Computed values

compound  symmetry  case  method  remark  result
ZnMnSi2O6  C2/c  (010) surface, ending in Zn (out of ZnO2) over 2 O (out of ZnO2) and Mn, from the bulk band edges  hybrid DFT (HSE06)  -  electron affinity 2.5 eV
Cr4Al11  P-1  (100) surface, terminated by a half layer of Al over Al and 2 Al  DFT (r2SCAN)  -  moment within spheres of topmost atoms (Cr) 2.94 μB
SbP2O6  Cmcm  (110) surface, terminated by SbO over O  DFT (r2SCAN)  -  tensile surface stress averaged over directions 1.6 N/m
ZrMoGe  Pnma  (210) surface, ending in Ge over Zr  DFT (r2SCAN)  -  outer atoms move out from slab middle (Ge) 0.08 Å
Ta2S  Pbcm  (001) surface, terminated by a half layer of S over Ta  DFT (r2SCAN)  -  work function 4.5 eV
CdBeS2  Pna2_1  substitutional Al impurity at the Be site (Al_Be), in the growth that favours it most  r²SCAN with HSE06 band edges  further charges may be stable  formation energy with Fermi level at valence band top (charge +1) -2.09 eV; formation energy with Fermi level at valence band top (charge -1) 4.95 eV
ordered GaAs0.875P0.125  F-43m  substitutional Mg impurity at the Ga site (Mg_Ga), site 16e at 0.62 0.62 0.62, in the growth that favours it most  r²SCAN with HSE06 band edges  -  formation energy with Fermi level in mid gap 0.25 eV
In2S3  I4_1/amd  (110) surface, terminated by a half layer of In over In3S6, from the bulk band edges  hybrid DFT (HSE06)  -  ionization potential 6.8 eV